First-principles data

mBJ predicts that ordered AlAs$_{0.5}$Sb$_{0.5}$ (R3m, #160) has a direction-averaged hole mass m$_h$ (harmonic mean) of 0.255 m_0.